r²SCAN predicts that Zn3CdSTe3 (R3m) has a directional harmonic mean hole mass ⟨1/mh*⟩⁻¹ of 0.259 m0 and an excess enthalpy over a mechanical mixture of P4̄3m Cd₄STe₃ and P4̄3m Zn₄STe₃ of 12.14 meV/atom.